Simulation summary

dinickel boride (I4/mcm), neutral boron vacancy, 24-atom cell / PBE / near-Fermi-level density of states (DOS, window half-width ≈ 0.4 eV): 0.728 states/eV per atom